Computed values

| Compound | Symmetry | Case | Method | Remark | Result |
|---|---|---|---|---|---|
| orthorhombic SnHPO$_3$ | Cmce | - | HSE06 | - | theoretical least direct gap 4.47 eV; theoretical band gap with spin-orbit coupling 4.34 eV |
| cubic NbNiSn | F-43m | - | r²SCAN | - | bulk modulus 156 GPa |
| Ta3Au2C2 | P63/mmc | - | r²SCAN | - | volume 14 Å³ per atom |
| monoclinic ordered K$_{0.5}$Na$_{0.5}$GaO$_2$ | Pc | Zn atom occupying a Ga lattice site | derived from HSE06, and from the study of a defect (r²SCAN, against HSE06's band edges, with one trapped carrier's self-interaction removed) | - | distance of the dopant's acceptor level from the nearer band edge 1.98 eV |
| monoclinic La$_2$BC | C2/m | - | r²SCAN | - | net moment 0.0 μB per atom |
| orthorhombic LaNi$_4$Ru | Cmmm | - | r²SCAN | - | largest atomic moment 1.12 μB; magnetisation 0.41 T; size of the spin polarisation at Fermi level 41 %; lead of parallel spins over the best other order 26 meV per magnetic atom |
| tetragonal Zr$_2$N$_2$Po | I4/mmm | - | r²SCAN | - | density 7.68 g/cm³; cohesive energy 6.11 eV/atom; states at Fermi level 0.15 per eV per atom |
| (10-10)-oriented hexagonal AcBr$_3$ surface | P6$_3$/m | - | r²SCAN+rVV10 | - | ionization potential 7.4 eV |
| Pt3GaGe5 | Imm2 | interstitial H | r²SCAN | - | binding energy of one added H atom -1.12 eV; volume that one added H atom takes up 8.0 Å³; change of the cell's net moment with one H atom added 0.00 μB |
| orthorhombic K$_2$PdAs$_2$ | Cmcm | H interstitial defect | the study of a defect (r²SCAN+rVV10, against HSE06's band edges) | - | defect's formation energy in mid-gap, under the growth that favours it 1.33 eV |
| rhombohedral Sn$_5$Sb$_6$ | R-3m | - | RPBE | on (0001) | potential of zero charge in RPBE -0.46 V; double layer's capacitance in RPBE 17.0 μF/cm² |
| Cd3Hf5O13 | R-3 | - | HSE06 | - | theoretical least direct gap 4.23 eV |
| (11-20)-oriented rhombohedral Ni$_3$Mn$_3$V$_4$O$_{16}$ surface | R32 | - | r²SCAN+U | - | surface energy 1.0 J/m² |
| Ba2CaH6 | Fm-3m | - | HSE06 | - | theoretical band gap 3.2 eV |
| Cs4AsF3 | Cmcm | - | HSE06 | - | theoretical band gap 0.0 eV |
| trigonal MgGa$_4$SnTe$_4$I$_4$ | P3m1 | H interstitial defect | the study of a defect (r²SCAN+rVV10, against HSE06's band edges) | - | defect's formation energy in mid-gap, under the growth that favours it 1.17 eV |